{"compound": "ordered In0.25Al0.75P", "space_group": "P-43m", "system": "Pt substituting for Al, ordered alloy", "method": "r2SCAN meta-GGA", "Bader charge of the Pt atom in charge state +2 [e]": -0.23, "Bader charge of the Pt atom in charge state +1 [e]": -0.24, "Bader charge of the Pt atom in charge state 0 [e]": -0.25, "Bader charge of the Pt atom in charge state -2 [e]": -0.39}
{"compound": "ordered Hf0.5Zr0.5O2", "space_group": "P-1", "system": "Pt substituting for Zr, ordered alloy", "method": "r2SCAN meta-GGA", "Bader charge of the Pt atom in charge state +1 [e]": 1.81, "Bader charge of the Pt atom in charge state 0 [e]": 1.64, "Bader charge of the Pt atom in charge state -2 [e]": 0.89, "Bader charge of the Pt atom in charge state -4 [e]": 0.00}
{"compound": "BiSbTe3", "space_group": "P2/m", "system": "Pt on Bi's site, an ordered alloy", "method": "r2SCAN+rVV10", "Bader charge of the Pt atom in charge state +1 [e]": -0.27, "Bader charge of the Pt atom in charge state 0 [e]": -0.27, "Bader charge of the Pt atom in charge state -1 [e]": -0.32}
{"compound": "cubic SrTiO3", "space_group": "Pm-3m", "system": "Pt interstitial", "method": "r2SCAN meta-GGA", "Bader charge of the Pt atom in charge state +4 [e]": 1.08, "Bader charge of the Pt atom in charge state +3 [e]": 0.96, "Bader charge of the Pt atom in charge state +2 [e]": 0.74}
{"compound": "ordered Ga0.125Al0.875N", "space_group": "Cm", "system": "Pt substituting for Ga, ordered alloy", "method": "r2SCAN meta-GGA", "Bader charge of the Pt atom in charge state +3 [e]": 1.18, "Bader charge of the Pt atom in charge state +2 [e]": 1.02, "Bader charge of the Pt atom in charge state +1 [e]": 0.84, "Bader charge of the Pt atom in charge state 0 [e]": 0.63, "Bader charge of the Pt atom in charge state -1 [e]": 0.31, "Bader charge of the Pt atom in charge state -2 [e]": -0.14}